Computed values

VPdAu in Pmmm, 1 + 1 superlattice; DFT-r2SCAN; volume: 15.0 A^3/atom
NbSeSH in R3m, 1 + 1 superlattice; HSE06+D3(BJ); B0: 72 GPa
WNbC2 in #25, superlattice, 1/1 stacking; AM05; electronic DOS in a window of about ±0.4 eV centered on the Fermi energy: 0.581 states/eV per atom
Zn3NiGdCe in #25, superlattice, 1/1 stacking; DFT-PBEsol; net magnetization: 1.18 Bohr magnetons per atom
MnMoTaGe in #216; PBEsol+DMFT; largest long-lived d-shell local moment in the paramagnetic state: 1.391 μB; largest unscreened (instantaneous) d-shell local moment: 2.344 μB; quasiparticle mass enhancement: 2.158
Sr3Pb3N2Bi2 in #187, superlattice, 1/1 stacking; DFT-r2SCAN; electronic DOS in a window of about ±0.4 eV centered on the Fermi energy: 0.160 states/eV per atom
PbSeS in #10, superlattice, 1/1 stacking; GW (G0W0 from HSE06); onset energy of strong light absorption (abs. coeff. 10/μm): 1.764 eV; reflectivity at 589 nm: 28.51 %; n(589 nm): 3.003; extinction coefficient k at 589 nm: 0.882; n(193 nm): 1.550; extinction coefficient k at 193 nm: 1.958
Ni3GaTe2, sheet, two layers, parallel, Te over Te; r2SCAN+D3(BJ); calculated bandgap energy: 0.00 eV